* monoclinic ZrO2 [P21/c, #14], Os-on-Zr substitution, charge -1, spin 1/2, about C1 symmetry, nucleus: Zr with 7 O at 2.06 to 2.26 Å, 3.19 Å from the atom with the most spin: PBEsol on HSE06 geometries (remark: hardly checked against measurements for such a metal; the isotropic part lacks core polarization) axial ⁹¹Zr hyperfine coupling b (A∥ = a + 2b) -0.87 MHz
* ordered Hf0.5Zr0.5O2 [Pc, #7], C-on-O substitution next to a Ti-on-Hf substitution, polar orthorhombic phase, Hf and Zr in alternate (001) planes, charge +1, spin 1/2, on the O site with 2 Hf and 1 Zr at a mean 2.11 Å, about C1 symmetry, nucleus: Zr with 6 O at 2.03 to 2.28 Å and 1 C at 2.59 Å, 2.59 Å from the atom with the most spin: DD-PBE0 on HSE06 geometries (remark: hardly checked against measurements for such a metal; this charge is never the stable one; the isotropic part lacks core polarization) axial ⁹¹Zr hyperfine coupling b (A∥ = a + 2b) -9.59 MHz
* ZrSiO4 [I41/amd], Al on Si's site next to Al on Si's site, charge -1, spin 1/2, about Cs symmetry, nucleus: Zr with 8 O at 2.11 to 2.34 Å, 2.34 Å from the atom with the most spin: r²SCAN on HSE06 geometries (remark: this charge is never the stable one; the isotropic part lacks core polarization; in a test radical the isotropic part was over 25% off the all-electron value) axial ⁹¹Zr hyperfine coupling b (A∥ = a + 2b) 0.39 MHz